Simulation summary

We ran LDA on rock-salt PuAs and found that its magnetization M is 2.48 μB per atom. Measurements on it find a saturation moment per atom of 0.335 μB.

We ran r2SCAN+rVV10 on the (11-20) surface of CsMnInCl6 [P312] (13.1 Å film) and found that its magnetization M is 0.56 μB per atom.

When a (0001)-oriented IrPt₃Ni₃ surface [R3̄] (8.6 Å film) is calculated with GGA-PBEsol, the magnetization M is 0.32 μB per atom.

When a (112̄0)-oriented KPrTe₂ surface [R3̄m] (4.6 Å film) is calculated with HSEsol, the magnetization M is 0.50 μB per atom.

We ran PBEsol+SOC on Ni3Cu4 [C2/m] and found that its magnetization M is 0.06 μB per atom.

We ran AM05+U on U₃O₈ [P3̄1m] and found that its magnetization M is 0.18 μB per atom.

When a (100)-oriented Co₂Pt₅Ni₃ surface [C2/m] (4.1 Å film) is calculated with r²SCAN, the magnetization M is 0.98 μB per atom.

We ran r²SCAN on Mn₄Co₈Al₂SnSi [C2/m] and found that its magnetization M is 1.14 μB per atom.

We ran HSE12s on UPO₄Cl [Cmcm] and found that its magnetization M is 0.29 μB per atom.

When a sheet of HfVS2Se2 [C2/m] (1 layer) is calculated with HSE06+D3(BJ) (remark: doubtful: the cells may be in different spin or electronic states, so their differences needn't come from the stated change), the magnetization M is 0.17 μB per atom.

We ran HISS on a (110)-oriented Hf₅Co₄Zn surface [P4/mmm] (4.4 Å film) and found that its magnetization M is 0.02 μB per atom.

We ran BEEF-vdW on the (0001) surface of Fe3As [P63/mmc] (10.5 Å film) and found that its magnetization M is 1.91 μB per atom.

We ran LDA on NpAs2 [P4/nmm] and found that its magnetization M is 0.95 μB per atom.

We ran r²SCAN on a (100)-oriented VPd₅ surface [Cmmm] (5.8 Å film) and found that its magnetization M is 0.28 μB per atom.

We ran GGA-PBEsol on the (0001) surface of CoNi3Cu2 [P-3m1] (6.1 Å film) (remark: doubtful) and found that its magnetization M is 0.56 μB per atom.

When a (100)-oriented PtNi₈ surface [I4/mmm] (11.2 Å film) is calculated with HSEsol (remark: doubtful: the cells may be in different spin or electronic states, so their differences needn't come from the stated change), the magnetization M is 0.85 μB per atom.

When CrPd3Au [C2/c] is calculated with HSEsol (remark: not the ground state), the magnetization M is 0.80 μB per atom.

We ran LDA on a (10-10) film of Ti₆CuTe₂ (about 12 Å thick (on the ordered crystal's own axes), with V for the outermost Ti) and found that its magnetization M is 0.28 μB per atom.

We ran r²SCAN on FeCo₃ [R3̄m] and found that its magnetization M is 2.06 μB per atom.

When a (010)-oriented Ag₂Cr₂SnS₆ surface [C2/m] (10.7 Å film) is calculated with r²SCAN, the magnetization M is 0.55 μB per atom.

We ran optPBE-vdW on MnGe₄Se₅ [I4] and found that its magnetization M is 0.50 μB per atom.

We ran GGA-PBEsol on Fe2CuAl3 [P4/mmm] and found that its magnetization M is 0.05 μB per atom.

When a (100)-oriented Co₃PdNi₃ surface [I4mm] (5.0 Å film) is calculated with GGA-PBEsol, the magnetization M is 1.14 μB per atom.

When a (112̄0)-oriented CoAuIn surface [P3m1] (6.7 Å film) is calculated with HSE, the magnetization M is 0.61 μB per atom.

When Fe₃CoNi₃ [R3m] is calculated with GGA-PBEsol, the magnetization M is 1.57 μB per atom.

We ran HSE on FePt₂Au [R3̄m] (remark: doubtful: the run may have ended in a false, metastable or unconverged electronic or spin state) and found that its magnetization M is 1.01 μB per atom.

We ran GGA-PBEsol on Pd₃RhNi [Cm] and found that its magnetization M is 0.47 μB per atom.

When SrCo₂PAs [I4mm] is calculated with PBEsol+SOC, the magnetization M is 0.12 μB per atom.

We ran LAK on ZrFeNi₄ [F4̄3m] and found that its magnetization M is 0.70 μB per atom.

We ran GGA-PBEsol on a (010)-oriented AgMnO₂ surface [C2/m] (8.6 Å film) (remark: not the ground state) and found that its magnetization M is 1.00 μB per atom.

When a (101)-oriented Co₂ZnAl₃ surface [P4/mmm] (8.2 Å film) is calculated with GGA-PBEsol, the magnetization M is 0.10 μB per atom.

When PdCrO4 [Cmmm] is calculated with GGA-PBEsol, the magnetization M is 0.24 μB per atom.